First-principles data

Crystal	Space group	System	observed	Theory	Remark	Result
MgRh2	Fd-3m	-	-	HSE06	-	electronic density of states near the Fermi level (within about 0.4 eV) 0.584 states/eV per atom; G$_H$ 68.91 GPa; Hill-averaged Young's modulus 181.7 GPa; C$_{11}$ 233.4 GPa; C$_{12}$ 133.4 GPa; C$_{44}$ 85.42 GPa
Ag1 Bi1 In1	F$\bar{4}$3m, #216	(110) surface, 12.0 Å thin film	-	r2SCAN	doubtful	electronic density of states near the Fermi level (within about 0.2 eV) 0.523 states/eV per atom
Nb1 Pt12 Zn3	P4/mmm, #123	Au$_\text{Pt}$ (site 1 of 5), 1 out of 24	-	PBEsol	-	substitutional energy 1.0 eV
Cu2 Ga2 In1 Mg7	I222, #23	dopants on nearby sites	-	r2SCAN+rVV10	doubtful: it includes the strain energy of another functional's geometry	pair interaction energy (negative = attractive) 0.185 eV
Co1 Cu2 Ni3	Pmn2$_1$, #31	(100) surface, 7.4 Å thin film	-	PBEsol	-	⟨d$_{NN}$⟩ 2.371 Å; z$_{max}$ − z$_{min}$ of the slab's atomic positions 6.108 Å; shortest nearest-neighbor distance 2.283 Å
Al3 Ir1 Nb2	P6$_3$/mmc, #194	(10$\bar{1}$0) surface, 13.4 Å thin film	-	r2SCAN	-	⟨d$_{NN}$⟩ 2.610 Å; z$_{max}$ − z$_{min}$ of the slab's atomic positions 12.11 Å; shortest nearest-neighbor distance 2.463 Å
AgAl	C2/m	-	-	PBEsol	-	electronic density of states near the Fermi level (within about 0.2 eV) 0.263 states/eV per atom
Fe1 Si2 Zr2	C2/m, #12	(010) surface, 3.9 Å thin film	-	PBEsol+DMFT	-	largest paramagnetic-state d-shell local moment at long times 0.474 μ_B; maximum instantaneous local moment of a d shell 1.829 μ_B; QP mass enhancement 1.184
Ga2 Nb5 Sb1	I4/mcm, #140	Nb$_\text{i}^{×}$, pure-element reservoirs, 32-atom supercell	-	r2SCAN	-	defect formation energy 4.9 eV
Mn4ZnGaC2	P-6m2	neutral Mn-on-Ga antisite, 32-atom cell, from the pure elements	-	PBEsol	-	defect formation energy 1.4 eV
Cr5 W1	C2/m, #12	-	-	vdW-DF-cx	doubtful: it includes the strain energy of another functional's geometry	ΔE$_f$ 0.1 eV atom⁻¹
chalcopyrite CdSiAs$_2$	-	Rh$_\text{Cd}$, 1 out of 8	-	r2SCAN	-	unit cell dimension a 5.899 Å; c-axis lattice parameter 10.82 Å; mean dopant–neighbour distance over the 4 closest atoms 2.418 Å; volume change per atom -1.760 %
Ca4 In1 Sb1	P4/mmm, #123	P$_\text{Sb}$, 1 out of 4	-	r2SCAN	-	electronic density of states near the Fermi level (within about 0.4 eV) 0.345 states/eV per atom
Pt4 Ru5	I4/mmm, #139	Fe$_\text{Pt}$, 1 out of 12	-	r2SCAN	-	substitutional energy 0.1 eV
Ag3 Mn1 Se4	I$\bar{4}$2m, #121	(100) surface, 5.8 Å thin film	-	r2SCAN+rVV10	-	vacuum work function 5.5 eV
Ag3AsO4	P-43n	Fe substituting for As, 1 in 4	-	MS1	-	electronic density of states near the Fermi level (within about 0.4 eV) 0.151 states/eV per atom; spin polarization near E$_F$ 61.05 %; total magnetization of the cell 2.849 μ_B; maximum local spin moment 2.221 μ_B
Co1 Pt8	I4/mmm, #139	(100) surface, 16.5 Å thin film	-	MACE-MPA-0 (machine-learned potential)	-	surface energy 2.1 J/m2
Pd3 Pt2 Zn2	C2/m, #12	-	-	PBEsol	-	K$_0$ 202 GPa
luzonite Cu$_3$AsS$_4$	-	Mn$_\text{Cu}$ (site 1 of 2), 1 out of 12	-	r2SCAN	-	electronic density of states near the Fermi level (within about 0.4 eV) 0.225 states/eV per atom; spin polarization near E$_F$ -10.36 %; total magnetization of the cell 4.348 μ_B; maximum local spin moment 4.157 μ_B
Mg14YMn	P-6m2	Pb substituting for Mg (next to 12 Mg), 1 in 42	-	PBEsol	-	unit cell dimension a 6.418 Å; c-axis lattice parameter 10.14 Å; mean dopant–neighbour distance over the 12 closest atoms 3.223 Å; volume change per atom 0.449 %
Fe9Al15O32	C2/m	-	-	PBEsol	not the ground state	electronic density of states near the Fermi level (within about 0.4 eV) 0.434 states/eV per atom; spin polarization near E$_F$ -96.92 %; maximum local spin moment 3.547 μ_B
VSe	Cmcm	W substituting for V, 1 in 16	-	r2SCAN	-	total magnetization of the cell 1 μ_B; maximum local spin moment 2.497 μ_B
Bi2 Cs1 Rb1 S4	C2, #5	(100) surface, 11.8 Å thin film	-	mBEEF	-	E$_{vac}$ − E$_{VBM}$ 5.3 eV
Al1 N1 Ni1 Sc1	P4/nmm, #129	(100) surface, 6.6 Å thin film	-	PBEsol	-	vacuum work function 3.7 eV
Au3 Pt1	P4/mmm, #123	-	-	HSE06	-	computed energy band gap 0.0 eV
Ca1 Ni1 Ru1 Si2	I$\bar{4}$m2, #119	(100) surface, 4.0 Å thin film	-	BEEF-vdW	doubtful: it includes the strain energy of another functional's geometry	surface energy 1.6 J/m2
SiSe2	P-4m2	sheet, 2 layers	-	LDA	-	CBM effective mass 0.23 m_e
rutile NiF2	P42/mnm	Sb substituting for Ni, 1 in 8	-	r2SCAN+rVV10	-	substitutional energy 3.0 eV
gamma-InSe	R3m, #160	-	band gap = 1.32 eV (rhombohedral, indirect)	HSE06+D3(BJ)	-	computed largest spacing between adjacent energy levels near the Fermi level 1.192 eV; computed energy separation between the highest filled and lowest empty states 1.192 eV
MnSb2O6	P-31m	(11-20) surface, 5.2 Å film	-	LDA+U	doubtful: the cell's symmetry or starting geometry may have kept it from a lower structure	maximum local spin moment 3.053 μ_B
Co1 Fe1 Ni3	Cmcm, #63	(001) surface, 6.9 Å thin film	-	PBEsol	-	vacuum work function 4.8 eV
Cd1 S2 Se2 Zn3	P$\bar{4}$m2, #115	Te$_\text{S}$, 1 out of 8	-	r2SCAN	-	unit cell dimension a 4.014 Å; c-axis lattice parameter 11.44 Å; mean dopant–neighbour distance over the 4 closest atoms 2.672 Å; volume change per atom 2.301 %